Task: estimate the HSE06 on r²SCAN+rVV10 geometries result for TiO₂ in the rutile structure with Ge occupying 1 of the Ti sites in 8 formula units ((110)-oriented film, in-plane lattice constants fixed to those of RuO₂, space group Cm (No. 8)) (remark: not checked against measurements; for one orientation of the dopants).
Answer: computed bandgap energy 3.5 eV

Task: estimate the HSE06 on r²SCAN+rVV10 geometries result for a 5-layer stack of BN in Ab Bc Ca Ac Ca stacking (stacking listed bottom to top, anions in uppercase) (remark: not checked against measurements).
Answer: computed bandgap energy 5.3 eV

Task: estimate the HSE06 on r²SCAN+rVV10 geometries result for Ca-doped rutile TiO₂ with 1 Ca replacing Ti and 1 O vacancy per 8 formula units (energetically most favorable arrangement found, stress-free monoclinic cell (Cm)) (remark: not checked against measurements).
Answer: computed bandgap energy 4.0 eV

Task: estimate the DFT (PBEsol) result for tetragonal (P42/nmc) ZrO2 (clamped to the polar phase's (011) plane at +3% biaxial strain, in its own lowest orientation) (remark: not checked against measurements; the tetragonal cell is distorted, and is tetragonal only on average).
Answer: computed bandgap energy 3.8 eV

Q: What does DD-PBE0 on r²SCAN+rVV10 geometries give for rutile-structured TiO₂ ((100) film clamped to the lattice of RuO2, space group Pnn2) (remark: not checked against measurements)?
A: The computed bandgap energy is 3.2 eV.

Q: What does DFT (LDA) give for m-ZrO₂ (space group P21/c) with substitutional Al at 6.25% of cation sites and F at 3.12% of anion sites (fully relaxed, single Zr₃₀Al₂O₆₂F₂ SQS) (remark: not checked against measurements)?
A: The computed bandgap energy (counting any defect levels) is 3.6 eV.

Task: estimate the HSE06 on r²SCAN+rVV10 geometries result for indium-doped Al₀.₈₃Sc₀.₁₇N, hexagonal BN-like polymorph with planarity enforced, 8.33% cation-site doping (fully relaxed, single Al₃₆Sc₈In₄N₄₈ SQS) (remark: this method missed its lab check).
Answer: computed bandgap energy (counting any defect levels) 3.5 eV

Task: estimate the DD-PBE0 on r²SCAN+rVV10 geometries result for Ca3Zr2O7 in Cmc21.
Answer: computed bandgap energy 6.2 eV

Q: What does DFT (PBEsol) give for zinc blende Al0.83Sc0.17N with Y on 12.5% of the cation sites (stress-free, one quasi-random Al34Sc8Y6N48 cell) (remark: the same calculation in HSE06 missed its lab check)?
A: The computed bandgap energy (counting any defect levels) is 2.7 eV.

Task: estimate the HSE06 on r²SCAN+rVV10 geometries result for t-Hf₀.₅Zr₀.₅O₂:Al (P42/nmc) with 12.5% Al on the cation sublattice and 3.12% charge-compensating V_O on the O sublattice (fully relaxed, single Hf₁₄Zr₁₄Al₄O₆₂ SQS) (remark: not checked against measurements; the tetragonal cell is distorted, and is tetragonal only on average).
Answer: computed bandgap energy (counting any defect levels) 5.5 eV

Q: What does DFT (PBEsol) give for monoclinic (P21/c) ZrO2 with Te on 12.5% of the cation sites (stress-free, one quasi-random Zr28Te4O64 cell) (remark: not checked against measurements)?
A: The computed bandgap energy (counting any defect levels) is 2.8 eV.

Q: What does DFT (r2SCAN) give for calcium-doped HfO₂, monoclinic P21/c polymorph, 3.12% cation-site substitution, 1.56% of O sites vacant as compensation (Hf₃₁CaO₆₃ SQS supercell, one configuration, matched to the polar phase's (001) plane at +2% biaxial strain, own lowest-energy orientation) (remark: not checked against measurements)?
A: The computed bandgap energy (counting any defect levels) is 4.4 eV.

Q: What does HSE06 on r²SCAN+rVV10 geometries give for polar orthorhombic (Pca21) ZrO2 with Lu on 6.25% of the cation sites and compensating vacancies on 1.56% of the O sites (stress-free, one quasi-random Zr30Lu2O63 cell, uniform polarization reversal through the tetragonal structure)?
A: The computed bandgap energy (at the transition state) is 5.2 eV.

Q: What does HSE06 on r²SCAN+rVV10 geometries give for a 5-layer stack of WS2 in AbA BcB CaC AcA BaB stacking (sites lettered from the bottom, anions in capitals) (remark: not checked against measurements)?
A: The computed bandgap energy is 1.6 eV.

Task: estimate the HSE06 on r²SCAN+rVV10 geometries result for an R-type MoSe₂ homobilayer with AbA BcB stacking (εxx = εyy = -1%, atomic planes listed from the bottom, A/B/C for anions and a/b/c for cations) (remark: not checked against measurements).
Answer: computed bandgap energy 1.9 eV

Q: What does DFT (LDA) give for antipolar orthorhombic (Pbca) Hf0.5Zr0.5O2 with In on 3.12% of the cation sites and Ta on 3.12% of the cation sites (stress-free, one quasi-random Hf15Zr15InTaO64 cell) (remark: not checked against measurements)?
A: The computed bandgap energy (counting any defect levels) is 3.7 eV.

Task: estimate the r²SCAN+rVV10 result for rock salt GaN with Gd on 8.33% of the cation sites (stress-free, one quasi-random Ga44Gd4N48 cell) (remark: the same calculation in HSE06 missed its lab check; 4f levels left out).
Answer: computed bandgap energy (counting any defect levels) 1.1 eV

Q: What does DFT (r2SCAN) give for HfO₂:Mg (Pca2₁, 3.12% cation-site substitution, 1.56% of O sites vacant for charge balance) ((111)-oriented film at -2% biaxial strain, single Hf₃₁MgO₆₃ special quasirandom structure) (remark: not checked against measurements)?
A: The computed bandgap energy (counting any defect levels) is 4.3 eV.

Task: estimate the DFT (LDA) result for titanium-doped HfO₂, monoclinic P21/c polymorph, 3.12% cation-site doping (fully relaxed, single Hf₃₁TiO₆₄ SQS) (remark: not checked against measurements).
Answer: computed bandgap energy (counting any defect levels) 3.0 eV

Q: What does hybrid DFT (HSE06) give for Ga-Lu co-doped wurtzite AlN with 12.5% Ga and 12.5% Lu on the cation sites (fully relaxed, single Al₃₆Ga₆Lu₆N₄₈ SQS) (remark: this method missed its lab check)?
A: The computed bandgap energy (counting any defect levels) is 4.7 eV.

Q: What does HSE06 on r²SCAN+rVV10 geometries give for antipolar o-HfO₂ (Pbca) containing 12.5 cation% Ce in successively filled adjacent cation layers perpendicular to [010] of the polar phase (Hf₂₈Ce₄O₆₄ cell at its equilibrium lattice parameters) (remark: not checked against measurements)?
A: The computed bandgap energy (counting any defect levels) is 4.0 eV.

Q: What does HSE06 on r²SCAN+rVV10 geometries give for hexagonal wurtzite GaN containing scandium on 25% of cation sites, arranged as whole columns along [0001] (zero stress, Ga₃₆Sc₁₂N₄₈ supercell, homogeneous polarization switching via the layered hexagonal phase)?
A: The computed bandgap energy (at the transition state) is 2.7 eV.

Task: estimate the HSE06 on r²SCAN+rVV10 geometries result for the 8-formula-unit BaTiO₃ perovskite supercell with 1 Ga substituted for Ti and 1 F for O (energetically most favorable arrangement found, stress-free monoclinic cell (Cm)) (remark: not checked against measurements).
Answer: computed bandgap energy 3.5 eV

Q: What does HSE06 on r²SCAN+rVV10 geometries give for monoclinic (P21/c) Hf0.5Zr0.5O2 with Ca on 3.12% of the cation sites and compensating vacancies on 1.56% of the O sites (clamped to the polar phase's (111) plane at 0% biaxial strain, in its own lowest orientation, one quasi-random Zr16Hf15CaO63 cell) (remark: not checked against measurements; the monoclinic phase is strongly distorted)?
A: The computed bandgap energy (counting any defect levels) is 5.4 eV.